Computed values

Ba2Ir5Ga2 (R-3m) by DFT-r2SCAN → D_calc 13.40 g/cm3, ΔE vs. competing phases 96 meV/atom, E_coh per atom 5.43 eV per atom, density of states at the Fermi energy 0.42 per eV per atom
calcium diselenite (CaSe2O5) (C2/c) by DFT-r2SCAN → D_calc 3.61 g/cm3, ΔE vs. competing phases 14 meV/atom, E_coh per atom 4.22 eV per atom
CaTiGe (P4/nmm) by DFT-r2SCAN → largest atomic magnetic moment 1.07 Bohr magnetons, spontaneous magnetization 0.27 T, absolute spin polarisation at the Fermi level 65 %, energy gain of the FM state over the most stable alternative spin configuration 5 meV per magnetic atom
Sc2TiGa (P-3m1), interstitial nitrogen by DFT-r2SCAN → N binding energy (one added atom) 4.18 eV, relaxation volume of one N interstitial 7.6 Å^3, N-induced change in net cell magnetic moment (one atom added) -9.28 Bohr magnetons
SrMgTe2 (P2/m) by r²SCAN+rVV10 → D_calc 4.31 g/cm3, ΔE vs. competing phases 92 meV/atom, E_coh per atom 3.63 eV per atom
Cd3Zn2TeSe4 (Imm2) by r²SCAN+rVV10 → D_calc 5.64 g/cm3, ΔE vs. competing phases 29 meV/atom, E_coh per atom 2.76 eV per atom
CaTa2O4 (Cmcm) by DFT-r2SCAN → D_calc 9.25 g/cm3, ΔE vs. competing phases 361 meV/atom, E_coh per atom 6.77 eV per atom, density of states at the Fermi energy 0.28 per eV per atom
CaGeWO6(110) (Pna21) by DFT-r2SCAN → specific surface energy 1.06 J/m²
AgCd3InTeSe4(10-1) (Cm) by r²SCAN+rVV10 → specific surface energy 0.42 J/m²
Fe3InN(110) (Pm-3m) by DFT-r2SCAN → work function φ 4.23 eV
Sr3La2Te2O12 (P21/c) by DFT-HSE06 → calculated E_gap 5.12 eV
Hf2IrHg(001) (P4/nmm) by DFT-r2SCAN → work function φ 4.06 eV
ZnNi9O4(OH)8F4 (P2/m) by r²SCAN+U → D_calc 4.91 g/cm3, ΔE vs. competing phases 20 meV/atom
CsKAgNbS4 (C2/c) by DFT-r2SCAN → volume per atom 30.5 Å³/atom
Nb12WO33 (C2), (10-1) surface by DFT-r2SCAN → ionization energy 5.92 eV
YbCoGe2 (Cmcm), (110) surface by DFT-r2SCAN (remark: on (110), nearest to Ge and Yb) → r2SCAN energy of CH4 fragments coadsorbed on neighboring sites 0.82 eV
Zr13N14 (C2/m) by DFT-r2SCAN → total magnetic moment per atom 0.00 μB/atom
Gd13Bi3O24 (Pm) by DFT-r2SCAN (remark: the magnetic order is undecided) → total magnetic moment per atom 0.17 μB/atom
germanium arsenide (GeAs) (C2/m) by DFT-r2SCAN → volume per atom 24.9 Å³/atom
Mn5Al2B2 (Cmce) by DFT-r2SCAN → volume per atom 11.4 Å³/atom
Ru5ZnAl7 (I4mm) by DFT-PBEsol → bulk modulus K 183 GPa
Rb2SnS3 (Cmc21) by r²SCAN+rVV10 → total magnetic moment per atom 0.00 μB/atom
Li2BiSbSe4 (R-3m) by r²SCAN+rVV10 → bulk modulus K 44 GPa
Y6ZrN6F2 (R-3m) by DFT-r2SCAN → volume per atom 14.1 Å³/atom